Computed values

[LDA] HfZrNbS6 [P3m1], -1.2% biaxial strain in the (0001) plane: theoretical band gap = 0.00 eV
[PBE0@PBE] Cd₃MgZn₂O₆ [P31m]: theoretical smallest direct gap = 2.474 eV